According to r2SCAN + SOC, ordered SnTe0.75Se0.25 in Cmmm (remark: The undoped crystal's own electrons and holes change the coefficient by 10 μV/K or more up to 10¹⁹ per cm³ at 300 K, up to 10¹⁹ at 600 K and up to 10²⁰ at 900 K, and the second set's often at heavier doping and lower temperature too. Those values, of which some even have their sign reversed, hang on the overlap, and on giving electrons and holes the same relaxation time. r2SCAN can close a real gap. HSE06 gives these bands no gap) has a undoped conductivity over relaxation time (c, 300 K) of 3.0 ×10¹⁸ per Ω m s, a undoped conductivity over relaxation time (c, 600 K) of 5.7 ×10¹⁸ per Ω m s and a undoped conductivity over relaxation time (c, 900 K) of 11 ×10¹⁸ per Ω m s.

According to r2SCAN and HSE06, Ca2ScOsO6 in P2_1/c has an electronic permittivity of 4.77, an ionic permittivity of 16.0, a refractive index of 2.18, a birefringence of 0.034, a reflectance below the gap of 0.138 and an electronic polarisability of 15.8 Å³ per formula unit.

At the r2SCAN level, Ca3Ga5 in Cmcm shows a phonon energy below which half of the resistivity at 77 K lies of 15 meV.

At the r2SCAN and r2SCAN+rVV10 level, CrZr6I12 in R-3 shows an electronic permittivity of 6.46, an ionic permittivity of 2.65, a refractive index of 2.54, a birefringence of 0.109, a reflectance below the gap of 0.189 and an electronic polarisability of 99.5 Å³ per formula unit.

At the r2SCAN+U level, PrCrTeO6 in P-31c shows a rms displacement at 298 K (Pr, c) of 0.062 Å, a rms displacement at 298 K (Pr, perpendicular to c) of 0.081 Å, a rms displacement at 298 K (Cr, c) of 0.071 Å, a rms displacement at 298 K (Cr, perpendicular to c) of 0.058 Å, a rms displacement at 298 K (Te, c) of 0.063 Å and a rms displacement at 298 K (Te, perpendicular to c) of 0.055 Å.

According to r2SCAN, CdBeO2 in I-42d (300 K) has a median free path (heat carriers) of 70 nm, a median speed (heat carriers) of 2.9 km/s and a median lifetime (heat carriers) of 19 ps.

According to r2SCAN + SOC, CB electrons in barium pyrovanadate in P-1 (remark: The electrons are so heavy that they may hop rather than move in bands, which the calculation assumes) has a Seebeck coefficient at 600 K (doping 1e+18 per cm³) of -790 μV/K, a Seebeck coefficient at 600 K (doping 1e+19 per cm³) of -592 μV/K, a Seebeck coefficient at 600 K (doping 1e+20 per cm³) of -393 μV/K and a Seebeck coefficient at 600 K (doping 1e+21 per cm³) of -197 μV/K.

At the r2SCAN + SOC level, positive charge carriers (holes) in LaYS2F2 in P4mm shows a highest power factor over relaxation time (300 K) of 13 ×10¹⁰ W/(m K² s), a highest power factor over relaxation time (600 K) of 39 ×10¹⁰ W/(m K² s) and a highest power factor over relaxation time (900 K) of 62 ×10¹⁰ W/(m K² s).